## K$_3$Zn$_2$F$_9$ (P-3m1)
r2SCAN results
V$_{zz}$(Zn): 0.70 ×10²¹ V/m²
η$_Q$(Zn): 0.00
magnitude of the Zn quadrupole coupling constant: 2.06 MHz
highest ν$_{NQR}$(Zn): 0.618 MHz

## Rb2NpSbTe4 (P2/m)
r2SCAN+rVV10 shifted to the HSE06 gap results
refractive index approximately perpendicular to (001) at a wavelength of 589 nm: 3.03
n (λ = 589 nm, E at 5° to a): 3.68
real part of the refractive index for E ∥ b at 589 nm: 3.72